First-principles data

formula & symmetry & system & functional & remark & theoretical band gap [eV] \\
\hline
Ti-Pt compound TiPt & P4/mmm & (110) surface plane, thickness t = 17.7 Å & r2SCAN+SOC & - & 0.00 \\
CsKMg2Sb2 & P4mm & - & HSE06 hybrid DFT & - & 1.63 \\
RuPtNi2 & I-4m2 & (100) surface, 5.4 Å film & HSE06 hybrid DFT & - & 0.00 \\
Li2ZnSiSeSTe2 & P1 & - & SOGGA & - & 1.41 \\
Mg4Sn3 & Immm & - & r2SCAN+D3(BJ) & - & 0.00 \\
Y-Rh-Ga compound Y$_2$RhGa$_3$ & - & (10$\bar{1}$0)-oriented film, ~14 Å thick, indexed on the ordered crystal's axes, outermost Ga replaced by In & HSEsol & - & 0.00 \\
Mg2YGa4 & C2/c & (001) surface, 5.7 Å film & HSE06 hybrid DFT & - & 0.00 \\
NbW$_2$S$_4$Te$_2$ & Cm & ultrathin sheet, layer number N = 1 & HSEsol & - & 0.00 \\
Ti2Co & - & (001) film, about 10 Å thick ({100} on the underlying cubic axes), with Zr for the outermost Ti & HSE12s & - & 0.00 \\
MgTiCuIn & - & (110) film, about 11 Å thick, with Sn for the outermost In & HSE06 hybrid DFT & - & 0.00 \\
Pt-Ag compound PtAg$_5$ & P4/mmm & (110) surface plane, thickness t = 8.0 Å & HSE06 hybrid DFT & - & 0.00 \\
lanthanum bismuth telluride LaBiTe & Pnma & (100) surface plane, thickness t = 4.0 Å & DFT (PBEsol) & - & 0.00 \\
SrPdAl3 & I4mm & - & HSE06 hybrid DFT & - & 0.00 \\
TiMn2Sb & Fm-3m & (110) surface, 4.2 Å film & BEEF-vdW & doubtful & 0.00 \\
magnesium yttrium copper silicide Mg$_3$Y$_3$CuSi$_2$ & P$\bar{6}$2m & (10$\bar{1}$0) surface plane, thickness t = 12.4 Å & HSE06 hybrid DFT & - & 0.00 \\
yttrium iron chromium silicide YFeCrSi$_2$ & I$\bar{4}$m2 & - & r2SCAN meta-GGA & - & 0.00 \\
Sr$_2$YSbO$_6$ & R$\bar{3}$ & (11$\bar{2}$0) surface plane, thickness t = 11.7 Å & HISS & - & 4.81 \\
scheelite strontium tungstate & I4$_1$/a & (101) surface plane, thickness t = 14.8 Å & HSE06 hybrid DFT & - & 6.10 \\
Ti-Fe compound Ti$_2$Fe & I4/mmm & - & HSE06 hybrid DFT & - & 0.00 \\
palladium tin selenide PdSnSe$_4$ & P2/m & ultrathin sheet, 3 monolayers & TM & - & 0.26 \\
Sr-Mg-Au-Sn compound Sr$_3$Mg$_2$Au$_3$Sn & Amm2 & (010) surface plane, thickness t = 6.7 Å & HSE06 hybrid DFT & - & 0.00 \\
Rh3In2S2 & R-3m & - & DFT (PBEsol) & - & 0.00 \\
ruthenium nickel silicide Ru$_4$NiSi$_5$ & C2/m & (100) surface plane, thickness t = 11.7 Å & DFT (PBEsol) & - & 0.00 \\
Ni-Au-Sn compound Ni$_2$AuSn$_4$ & R$\bar{3}$m & (11$\bar{2}$0) surface plane, thickness t = 4.2 Å & BEEF-vdW & - & 0.00 \\
Rh3In & I4/mmm & (100) surface, 5.9 Å film & DFT (PBEsol) & - & 0.00 \\
Sc-Zr-Ru compound ScZr$_4$Ru$_5$ & P4/mmm & - & HSE06 hybrid DFT & - & 0.00 \\
Ra2AuO3 & Immm & (001) surface, 13.4 Å film & HSE06 hybrid DFT & - & 0.00 \\
ordered AlAs$_{0.25}$Sb$_{0.75}$ & P3m1 & (11$\bar{2}$0) surface plane, thickness t = 10.6 Å & DFT (PBEsol) & - & 1.05 \\
UO$_2$F$_2$ (uranyl fluoride) & R$\bar{3}$m & ultrathin sheet, 3 monolayers & HISS+SOC & - & 5.96 \\
YRh$_2$B$_2$C & - & (100)-oriented film, ≈8 Å thick, Rh → Ir substitution at the outermost Rh sites & HSE06 hybrid DFT & - & 0.00 \\
Y4Ag2ZnAl & R-3m & - & HSE06 hybrid DFT & - & 0.00 \\
VOF3 & Cmc21 & - & mBEEF & - & 3.97 \\